DFT results

| Formula | Space group | System | Theory | Result | expt. |
|---|---|---|---|---|---|
| Tm3Fe4Ge4 | Immm | - | PBE | a 4.109 Å; b lattice parameter 6.779 Å; lattice parameter c 13.31 Å | - |
| ordered In0.375Ga0.5Al0.125Se | P3m1, #156 | uniaxial strain ε = +1% along [1-100] | PBE+D3(BJ) | a 3.885 Å; lattice parameter c 32.42 Å; density ρ 5.055 g cm⁻³; nearest-neighbor distance averaged over all atoms 2.540 Å; distance from aluminum to the closest atom in its first coordination shell 2.485 Å; longest Al–X distance (X = first-shell neighbor) 2.493 Å | - |
| GeSiN2O | Cc, #9 | (010) biaxial strain, ε = -1.5% | PBEsol | a 9.011 Å; b lattice parameter 5.685 Å; lattice parameter c 4.916 Å; density ρ 3.817 g cm⁻³; nearest-neighbor distance averaged over all atoms 1.693 Å; distance from silicon to the closest atom in its first coordination shell 1.628 Å | - |
| SnPt3Se8 | C2/m, #12 | - | PBE+D3(BJ) | a 21.25 Å; b lattice parameter 3.800 Å; lattice parameter c 6.575 Å; density ρ 8.773 g cm⁻³; nearest-neighbor distance averaged over all atoms 2.547 Å; ∠(a, c) of the conventional cell 107.7 deg | - |
| rock salt tin monotelluride | Fm-3m, #225 | - | r2SCAN | a 6.375 Å; density ρ 6.315 g cm⁻³; nearest-neighbor distance averaged over all atoms 3.187 Å; closest interatomic contact involving tin 3.187 Å | a = 6.298 Å (cubic), density = 6.451 g/cm³ (cubic, single crystal, 250 K) |
| Au2Ni3Sn2 | C2/m | -1.5% uniaxial strain along [001] | PBE | a 12.16 Å; b lattice parameter 4.054 Å; lattice parameter c 5.203 Å; density ρ 10.98 g cm⁻³; nearest-neighbor distance averaged over all atoms 2.589 Å; distance from nickel to the closest atom in its first coordination shell 2.578 Å | - |
| Sr4FeMoO8 | Cmmm, #65 | - | PBE+U | a 5.563 Å; b lattice parameter 12.81 Å; lattice parameter c 5.631 Å | - |
| ordered GeS0.25Se0.5Te0.25 | Pm, #6 | uniaxial strain ε = -0.5% along [010] | rev-vdW-DF2 | a 4.473 Å; b lattice parameter 3.900 Å; lattice parameter c 11.07 Å; density ρ 5.229 g cm⁻³; nearest-neighbor distance averaged over all atoms 2.559 Å; distance from selenium to the closest atom in its first coordination shell 2.579 Å | - |
| CdAuP3 | C2/m | -1% biaxial strain in the (010) plane | PBEsol | a 6.209 Å; b lattice parameter 14.87 Å; lattice parameter c 4.799 Å; density ρ 6.836 g cm⁻³; nearest-neighbor distance averaged over all atoms 2.318 Å; distance from phosphorus to the closest atom in its first coordination shell 2.199 Å | - |
| AsGaSe2Te | R3m, #160 | - | r2SCAN+D3(BJ) | a 3.860 Å; lattice parameter c 28.18 Å; density ρ 5.894 g cm⁻³; nearest-neighbor distance averaged over all atoms 2.671 Å | - |
| magnesium metaniobate | P42/mnm, #136 | (001) biaxial strain, ε = -1% | PBEsol | a 4.676 Å; lattice parameter c 9.211 Å; density ρ 5.048 g cm⁻³; nearest-neighbor distance averaged over all atoms 1.984 Å; distance from niobium to the closest atom in its first coordination shell 1.973 Å; longest Nb–X distance (X = first-shell neighbor) 1.988 Å | unstrained MgNb2O6 (columbite, Pbcn): density = 5.04 g/cm³ |
| Ge5C7 | P3m1, #156 | (0001) biaxial strain, ε = -1% | rVV10 | a 2.950 Å; lattice parameter c 18.63 Å; density ρ 5.290 g cm⁻³; nearest-neighbor distance averaged over all atoms 1.822 Å; distance from carbon to the closest atom in its first coordination shell 1.493 Å; longest C–X distance (X = first-shell neighbor) 1.929 Å | - |
| Cd2Bi | P63/mmc, #194 | - | PBE | a 5.497 Å; lattice parameter c 6.215 Å; density ρ 8.858 g cm⁻³; nearest-neighbor distance averaged over all atoms 3.107 Å; distance from cadmium to the closest atom in its first coordination shell 3.107 Å; longest Cd–X distance (X = first-shell neighbor) 3.534 Å | - |
| FeNiB2 | I-4m2 | - | PBE | a 2.954 Å; lattice parameter c 14.71 Å; density ρ 7.045 g cm⁻³; nearest-neighbor distance averaged over all atoms 1.956 Å; distance from nickel to the closest atom in its first coordination shell 2.109 Å; longest Ni–X distance (X = first-shell neighbor) 2.200 Å | - |
| Si2CGe | P3m1, #156 | under an applied pressure of 4 GPa | LDA | a 3.338 Å; lattice parameter c 11.79 Å; density ρ 4.108 g cm⁻³; nearest-neighbor distance averaged over all atoms 2.035 Å; distance from carbon to the closest atom in its first coordination shell 1.873 Å; longest C–X distance (X = first-shell neighbor) 2.000 Å | - |
| Mn4Ni3Pd | Im-3m, #229 | under an applied pressure of 4 GPa | LDA | a 5.677 Å; density ρ 9.117 g cm⁻³; nearest-neighbor distance averaged over all atoms 2.458 Å; distance from manganese to the closest atom in its first coordination shell 2.458 Å; longest Mn–X distance (X = first-shell neighbor) 2.458 Å; ΔV/V0 -2.061 % | - |